Calculated properties

4H-silicon carbide, Cu on the C site, 4H phase, Cu displaced from the quasi-cubic C site on relaxation, +3 charge state, 1×10²⁰ defects per cm³, without phonon-electron scattering / HSE06 (partly with r²SCAN force constants) + T-matrix and Boltzmann transport (remark: the same calculation in r2SCAN missed its lab check on dopants that give free carriers; the defect's scattering is probably a little low; from a small supercell, whose images affect the defect strongly) / average rate of phonon scattering by defects at 2 THz 2.3 ns⁻¹ / average rate of phonon scattering by defects at 3 THz 410 ns⁻¹ / average rate of phonon scattering by defects at 4 THz 160 ns⁻¹ / average rate of phonon scattering by defects at 6 THz 54 ns⁻¹ / average rate of phonon scattering by defects at 8 THz 150 ns⁻¹ / average rate of phonon scattering by defects at 12 THz 180 ns⁻¹
m-hafnium oxide, Li on the Hf site, defects of charge -3 at 1 × 10²⁰ cm⁻³, no scattering by free electrons or holes / r²SCAN + T-matrix and Boltzmann transport (remark: this method missed its lab check on dopants that give free carriers; the defect's scattering is probably a little low; the host's anharmonic force constants fit less well than usual; rough, as an atom is too loosely held to be harmonic) / average rate of phonon scattering by defects at 1.5 THz 16 ns⁻¹ / average rate of phonon scattering by defects at 2 THz 53 ns⁻¹ / average rate of phonon scattering by defects at 3 THz 100 ns⁻¹ / average rate of phonon scattering by defects at 4 THz 98 ns⁻¹ / average rate of phonon scattering by defects at 6 THz 120 ns⁻¹ / average rate of phonon scattering by defects at 8 THz 130 ns⁻¹
zinc-blende Ge0.5Si0.5, N interstitial, ordered cell, defect charge -1, defect density 1e20 cm⁻³, scattering by free carriers not included / PBEsol (partly with r²SCAN force constants) + T-matrix and Boltzmann transport (remark: the same calculation in r2SCAN missed its lab check on dopants that give free carriers; from a small supercell, whose images affect the defect strongly; the real, disordered material conducts heat much less well) / average rate of phonon scattering by defects at 0.5 THz 0.050 ns⁻¹ / average rate of phonon scattering by defects at 1 THz 1.1 ns⁻¹ / average rate of phonon scattering by defects at 1.5 THz 16 ns⁻¹ / average rate of phonon scattering by defects at 2 THz 120 ns⁻¹ / average rate of phonon scattering by defects at 3 THz 73 ns⁻¹ / average rate of phonon scattering by defects at 4 THz 61 ns⁻¹
wurtzite ZnO (P63mc), Zr on Zn's site, charge +2, no free-carrier scattering, 1e20 defects/cm³ / r²SCAN + T-matrix and Boltzmann transport (remark: this method missed its lab check on dopants that give free carriers; the defect's scattering is probably a little low; the change in the bonds probably reaches beyond the atoms calculated; the longest shear waves are probably too slow) / average rate of phonon scattering by defects at 0.5 THz 1.4 ns⁻¹ / average rate of phonon scattering by defects at 1 THz 24 ns⁻¹